Simulation summary

compound; space group; case; theory; remark; result; observed
NiCr2Se4 (nickel chromium selenide); Fd-3m; -; PET-OMat-S (machine-learned potential); -; cell volume per atom 19.5 Å^3/atom; -
SrBaNb2O6 (strontium barium niobium oxide); P4/mmm; F on the O site (F_{O}) (site 2 of 2), 16.7% F doping; DFT (PBEsol); -; electronic DOS in a window of about ±0.4 eV centered on the Fermi energy 0.346 states/eV per atom; -
YLuO3 (yttrium lutetium oxide); P3m1; (11-20)-oriented surface, t_film = 5.4 Å; revPBE; -; electron affinity χ 0.80 eV; -
Cs2Tl2Cl3F3; R3m; Pb substituting for Tl (site 1 of 2), 1 in 6; DFT (r2SCAN); doubtful; total spin magnetic moment of the cell 1 Bohr magnetons; -
Ta2Se3S; P3m1; -; DFT (r2SCAN); -; electronic DOS in a window of about ±0.4 eV centered on the Fermi energy 0.451 states/eV per atom; -
theta-Al2O3; C2/m; (100) surface, 17.4 Å film; HSE06@PBE; -; computed direct band gap 6.190 eV; bulk Al2O3 (sapphire, R-3c): band gap = 9.0 eV (300 K)
Pt-Ni-Al compound PtNiAl3; P3m1; -; SevenNet-0 (machine-learned potential); -; incompressibility 137 GPa; -
WNbS2Se2; Pm; 2D sheet, 2-layer; DFT-LDA; -; electronic DOS in a window of about ±0.2 eV centered on the Fermi energy 0.433 states/eV per atom; -
α-quartz SiO2; P3221; (0001) surface, 9.1 Å film; rSCAN; doubtful: it includes the strain energy of another functional's geometry; surface energy σ 2.56 J/m2; SiO2 (quartz, P3121): mean surface energy = 0.78 J/m² (powder)
BeZn2S3; P3m1; (11-20) surface, 7.3 Å film; DFT-LDA; doubtful: it includes the strain energy of another functional's geometry; surface energy σ 0.62 J/m2; -
orthorhombic ScLaO3(0 0 1) surface; Pnma; t_film = 5.6 Å; MACE-MPA-0 (machine-learned potential); -; surface energy σ 1.09 J/m2; -
MoFe2B4 (molybdenum iron boride); Immm; (0 0 1)-oriented surface, t_film = 18.8 Å; DFT (PBEsol); -; "average nearest-neighbor distance 1.937 Å; slab thickness d between the centres of the outermost atoms 17.09 Å; shortest interatomic distance d_min 1.778 Å"; -
SiGeO4(1 0 0) surface; P21; t_film = 4.4 Å; DFT (PBEsol); -; E_vac − E_VBM 8.37 eV; -
BiSbTe3; R3m; sheet, 3 layers; PBE+D3(BJ); doubtful; E_vac − E_VBM 4.77 eV; -
SnC (tin carbide); P63mc; neutral Li interstitial defect (Li_{i}), 48-atom host supercell, Sn-rich regime; PBE+D3(BJ); doubtful: it includes the strain energy of another functional's geometry; formation energy E_f 1.14 eV; -
CaFe2P2 (calcium iron phosphide); -; (101) slab, approximately 7 Å thick; DFT-LDA; doubtful; work function 4.93 eV; -
Lu2GeSiO7; Cm; -; DFT (PBE); doubtful; hole effective mass (harmonic mean over directions) 3.211 m_0; -
hcp Ni(10-10) surface; P63/mmc; t_film = 17.2 Å; DFT (r2SCAN); -; "electronic DOS in a window of about ±0.2 eV centered on the Fermi energy 1.544 states/eV per atom; spin polarization near EF -79.55 %; largest local magnetic moment (spin contribution) 0.921 Bohr magnetons"; -
Ga2C3N6; R-3c; -; DFT (PBEsol); -; cell volume per atom 11.5 Å^3/atom; -
Sc3Al2N5 (scandium aluminum nitride); Immm; -; DFT-LDA; doubtful; average electron effective mass 0.34 m_0; -
ScSb3Se2Te4; Cm; neutral vacant Te site (Va_{Te}) (site 3 of 4), 30-site supercell; vdW-DF2; -; "computed largest energy gap near the Fermi level 0.217 eV; computed energy gap between occupied and unoccupied states 0.217 eV"; -
SnGeO4; P-421m; -; rigid-ion Morse (force field); -; cell volume per atom 10.6 Å^3/atom; -
HfO2; P42/nmc; -; DFT (PBEsol); -; "unit-cell edge length a 3.552 Å; lattice parameter c 5.147 Å; density 10.77 g/cm³"; HfO2 (phase not stated): density = 10.2 g/cm³
HfZr2TiO8 (hafnium zirconium titanium oxide); I-42m; neutral vacant Zr site (Va_{Zr}), 24-site supercell; LAK; -; "total spin magnetic moment of the cell 4 Bohr magnetons; largest local magnetic moment (spin contribution) 0.668 Bohr magnetons"; -